Simulation summary

We ran HSE on Pb3SeO4I2 (Amm2) and found that its electron effective mass is 0.45 m0.
We ran GGA-PBEsol on CsRbInBr5 (Pmmm) and found that its highest Gamma-point phonon wavenumber of the calculated cell is 194.5 cm^-1.
When NiSi (P4/nmm) is calculated with HSE, the lowest ω_opt(Γ) (< 0 if imaginary) is 195.3 cm^-1.
When ordered Ge0.4Si0.6 (R3m) is calculated with r2SCAN+SOC, the calculated E_g (direct) is 1.307 eV.
When Na2AlH5 (P4/mmm) is calculated with HSE, the average volume per atom is 12.2 A^3/atom.
We ran HSE on SrAg2PbCl6 (R-3) and found that its length of lattice vector a is 7.167 Å, its length of lattice vector c is 20.29 Å, its volumetric mass density is 3.993 g/cc, its avg. NN distance r_NN is 2.715 Å, its minimum first-shell coordination distance d_min of Cl is 2.668 Å and its distance from chlorine to the furthest atom in its first coordination sphere is 3.028 Å.
We ran OFR2 on ordered Hf0.5Ti0.5Nb4 (Cmmm) and found that its near-Fermi-level density of states (DOS, window half-width ≈ 0.2 eV) is 1.543 states/eV per atom.
We ran GGA-PBEsol on BaPdO3 (P63/mmc) (remark: without LO-TO splitting) and found that its highest-frequency Γ mode without LO–TO splitting is 598 cm^-1.
When CdZnGeSe4 (I-4) (+1.2% uniaxial strain parallel to [100]) is calculated with r²SCAN, the average volume per atom is 25.7 A^3/atom.
When ZrGe (P63/mmc) is calculated with WC (remark: doubtful: it includes the strain energy of another functional's geometry), the structural energy difference relative to the Fm-3m form is 193.2 meV atom⁻¹.
We ran GGA-PBEsol on ordered CdPbS1.5Se0.5 (Pmm2) (remark: doubtful) and found that its ⟨ε_∞⟩ is 7.269 and its zero-frequency electronic refractive index (directional average) is 2.696.
We ran GGA-PBEsol on HfPd2 (Fddd) and found that its room-temperature resistivity is 16.3 micro-ohm cm.